Task: estimate the PET-OMat-S (machine-learned potential) result for orthorhombic FeCoPtAu5 (Pmm2).
Answer: bulk modulus 148 GPa

Task: estimate the PET-OMat-S (machine-learned potential) result for Ba3AsClBr2 (P4/mmm).
Answer: elastic constant C44 10.16 GPa, Poisson's ratio (Hill average) 0.246, longitudinal speed of sound in a polycrystal 3.434 km/s, transverse speed of sound in a polycrystal 1.993 km/s and elastic Debye temperature 190.5 K

Task: estimate the r2SCAN+rVV10 result for hexagonal BN (-3% biaxial strain in the (0001) plane) (remark: doubtful).
Answer: hole mass (harmonic mean over directions) 0.974 m_e

Q: What does DFT-PBEsol give for monoclinic Pb2CaB2Se6 (C2/m)?
A: The hole mass (harmonic mean over directions) is 0.703 m_e.

Task: estimate the DFT (r2SCAN) result for orthorhombic La3LuCo4Sn2 (Amm2) (at 4.5 GPa) (remark: doubtful: it relaxed to a cell whose proportions differ from the given one's by over 8%).
Answer: density of states within about 0.2 eV of the Fermi level 0.694 states/eV per atom, spin polarisation near the Fermi level -34.54 % and largest spin moment on one atom 1.315 μB

Task: estimate the r2SCAN+D3(BJ) result for triclinic C14H10N4O4 (P-1) (remark: doubtful).
Answer: mean electron effective mass 4.36 m_e

Q: What does DFT (r2SCAN) give for trigonal KNiRhCl6 (P-31m)?
A: The calculated band gap is 0.00 eV.

Task: estimate the DFT (r2SCAN) result for PtCo8 (I4/mmm).
Answer: formation energy -0.05 eV/atom